First-principles data

compound, system, method, remark, result
"Si(111) with a full layer of F, one on each top Si atom", "etch step (*Si)3Si• + CH3F(g) → (*Si)3SiF + CH3(g) (the dangling bond taking F from CH3F), A = 1.15 nm² per surface cell", r²SCAN+rVV10, -, length of the newly formed Si-F bond in the product 1.60 Å
(0001) face of alpha-quartz SiO2 bearing 9.7 fluorine atoms per square nanometer, "etch step (*O)2SiF2 + COF2(g) → (*O)SiF3 + *OCOF (COF2 breaking the Si-O back bond), 1.44 nm² slab model", r²SCAN+rVV10, -, length of the newly formed Si–F bond in the product 1.57 Å; length of the newly formed O–C bond in the product 1.34 Å
β-Si3N4(0001) with 6.0 OH and 6.0 NH per nm², "etch step (*N)2(*NH)SiF + HF(g) → (*N)2SiF2···*NH2 (HF adding across the Si-N back bond (to *NH), with a neighbouring group of the surface as the proton's relay), 1.50 nm² cell", r²SCAN+rVV10, "the surface is metastable, as it has a lower form", length of the newly formed Si–F bond in the product 1.70 Å; length of the newly formed O–H bond in the product 0.97 Å; length of the newly formed N–H bond in the product 1.03 Å